crystal	system	method	remark	thermodynamic transition level ε(+2/+1) relative to the Si valence band maximum [eV]
V_O near an interface of HfO2/SiO2/Si(001)	a-SiO2, 1.7 Å from interface 3, the 2nd SiO2/HfO2 interface, site with 2 Si neighbours	HISS	one site in one model; a metastable level in HSE06; not converged with the cell's size; the same calculation in HSE06 missed its lab check	1.09